DFT results

Compound; System; Functional; Remark; r_min at 1000 eV [angstrom]; r_min at 3000 eV [angstrom]
Li–Ga pair (neutral atoms, isolated); lowest electronic state found, head-on collision, by centre-of-mass energy; scalar-relativistic MP2; not checked against measurements; 0.2687; 0.1596